We ran r2SCAN ΔSCF on r2SCAN+rVV10 geometries on a surface Co atom (bonded to 9 Co, and to F of the adsorbate; 0.1 Å above the adsorbate-free surface's top heavy atom; one of 5 alike) beside the adsorbed product of the step MoF6 → MoF5* + F* on adsorbate-free Co(0001) (coverage 1.19 per nm²) (remark: its lab check passed, but had no case like this; the product may have lower forms; about the mean of a spin-split line) and found that its Co 2p3/2 binding energy shift relative to the substrate peak is -0.06 eV, its Co 2p3/2 initial-state shift vs. the substrate line is -0.12 eV and its relaxation contribution to the Co 2p3/2 chemical shift with respect to the substrate peak is 0.06 eV.
When a surface Co atom (bonded to 7 Si, and to Ti of the adsorbate; 0.6 Å below the adsorbate-free surface's top heavy atom) beside intact adsorbed Ti(NMe2)4 on bare CoSi2(111), ending in a Si-Co-Si trilayer (coverage 0.91 per nm²) is calculated with PBEsol ΔSCF on r2SCAN+rVV10 geometries (remark: its lab check passed, but had no case like this), the Co 2p3/2 binding energy shift relative to the substrate peak is -0.19 eV.